formula & case & functional & remark & result \\
\hline
Si(110) surface with H termination & reaction Si3H8(g) + H* → SiH3* + Si2H6(g) (exchange with a surface group; the molecule's Si atom gives one of its own H atoms to the leaving group, and takes the surface's) at a surface Si atom, 1.25 nm² cell & transition-state theory on HSE06-D3(BJ)//r2SCAN+rVV10 & not checked against measurements & log10 of the rate constant of crossing the barrier in s⁻¹ (from the adsorbed state, 800 °C) 4.1; log10 of the rate constant of crossing the barrier in s⁻¹ (from the adsorbed state, 1000 °C) 5.3 \\
α-cristobalite SiO$_2$(101) terminated by 4.9 non-geminal single silanol groups per nm² & reaction O-Sn(NMe2)3* + NH3 → O-Sn(NH2)(NMe2)2* + HNMe2 (co-reactant's ligand exchange; following O-H* + Sn(NMe2)4 → O-Sn(NMe2)3* + HNMe2; the grafted Sn is bonded to one O of the surface), 1.63 nm² cell & transition-state theory on ωB97M-V//r2SCAN+rVV10 with a CCSD(T) cluster correction & r2SCAN+rVV10 missed its lab check on barriers; the products lie above the transition state & log10 of the rate constant of crossing the barrier in s⁻¹ (from the adsorbed state, 300 °C) 7.5; log10 of the rate constant of crossing the barrier in s⁻¹ (from the adsorbed state, 400 °C) 8.1 \\
clean Si(001)-2×1 & reaction AsH3(g) → AsH2* + H* (dissociative adsorption; AsH2 goes to the Si atom and H to the Ge atom) at neighbouring atoms of two dimers in one row (bare Si and bare Ge), 2.36 nm² cell & transition-state theory on rev-vdW-DF2//r2SCAN+rVV10 & r2SCAN+rVV10 missed its lab check on barriers; a state with two lone dangling bonds may have a lower, spin-polarized form & log10 of the rate constant of crossing the barrier in s⁻¹ (from the adsorbed state, 1000 °C) 11.2 \\
H-terminated Si$_{0.75}$Ge$_{0.25}$(001)-(2×1) apart from the reaction site, pseudomorphically strained to Si (−1.0%) & reaction Cl* + H* → HCl(g) (recombinative desorption) at the two atoms of one dimer (Ge-Cl and Ge-H), 2.36 nm² cell & transition-state theory on r2SCAN+rVV10 & this method missed its lab check on barriers; one random arrangement of the alloy; the products lie above the transition state & log10 of the rate constant of crossing the barrier in s⁻¹ (400 °C) -0.4; log10 of the rate constant of crossing the barrier in s⁻¹ (600 °C) 2.7; log10 of the rate constant of crossing the barrier in s⁻¹ (800 °C) 4.7; log10 of the rate constant of crossing the barrier in s⁻¹ (1000 °C) 6.1 \\
hydroxylated hexagonal La2O3(0001), with 10.0 OH per nm² & etch step *La + *OH + HBr(g) → *La-Br + H2O(g) (HBr turning OH into H2O), 1.20 nm² cell & transition-state theory on rev-vdW-DF2//r2SCAN+rVV10 & not checked against measurements; a higher saddle may lie on the way; a lower path may exist; the products lie above the transition state; the saddle covers only a later part of the step; the saddle may be that of another motion; the surface has many forms, and lower ones may exist; the surface is metastable, as it has a lower form & log10 of the rate constant of crossing the barrier in s⁻¹ (from the start of the path, 25 °C) 0.7; log10 of the rate constant of crossing the barrier in s⁻¹ (from the start of the path, 250 °C) 6.0; log10 of the rate constant of crossing the barrier in s⁻¹ (from the start of the path, 600 °C) 8.8 \\
β-Si$_3$N$_4$ (0001) surface with NH$_2$ and NH densities of 6.0 and 6.0 nm⁻², respectively & reaction Hf-N-H* + Ti(NMe2)4 → Hf-N-Ti(NMe2)3* + HNMe2 (next cycle's ligand exchange; following N-H* + HfCl4 → N-HfCl3* + HCl and then N-HfCl3* + NH3 → N-HfCl2(NH2)* + HCl and then N-HfCl2(NH2)* + NH3 → N-HfCl(NH2)2* + HCl and then N-HfCl(NH2)2* + NH3 → N-Hf(NH2)3* + HCl; the grafted Hf is bonded to one N and two NH2 of the surface), 1.50 nm² cell & transition-state theory on r2SCAN+rVV10 & this method missed its lab check on barriers & log10 of the rate constant of crossing the barrier in s⁻¹ (from the adsorbed state, 100 °C) 3.5; log10 of the rate constant of crossing the barrier in s⁻¹ (from the adsorbed state, 200 °C) 5.2; log10 of the rate constant of crossing the barrier in s⁻¹ (from the adsorbed state, 300 °C) 6.3; log10 of the rate constant of crossing the barrier in s⁻¹ (from the adsorbed state, 400 °C) 7.1 \\
otherwise H-terminated Ge(110) & reaction SiH3* + H* → SiH2* + H2(g) (elimination from an adsorbed fragment; the group's H leaves with the other site's H) at two bonded surface atoms (Ge-SiH3 and Ge-H), 1.36 nm² cell & transition-state theory on HSE06-D3(BJ)//r2SCAN+rVV10 & not checked against measurements & log10 of the rate constant of crossing the barrier in s⁻¹ (300 °C) -6.4; log10 of the rate constant of crossing the barrier in s⁻¹ (400 °C) -3.5; log10 of the rate constant of crossing the barrier in s⁻¹ (500 °C) -1.4 \\
otherwise bare Si(001)-(2×1) with one C atom immediately beneath the site & reaction PH2* → PH* + H* (decomposition of an adsorbed fragment; the group's H moves to a surface Si atom that is three or more bonds from its site, and its P atom bonds to a surface Si atom that is two bonds from its site) at the two atoms of one dimer (Si-PH2 and Si-H), 2.36 nm² cell & transition-state theory on RPBE//r2SCAN+rVV10 & r2SCAN+rVV10 missed its lab check on barriers & log10 of the rate constant of crossing the barrier in s⁻¹ (from an intermediate, 400 °C) 7.8; log10 of the rate constant of crossing the barrier in s⁻¹ (from an intermediate, 600 °C) 9.0; log10 of the rate constant of crossing the barrier in s⁻¹ (from an intermediate, 800 °C) 9.7; log10 of the rate constant of crossing the barrier in s⁻¹ (from an intermediate, 1000 °C) 10.3 \\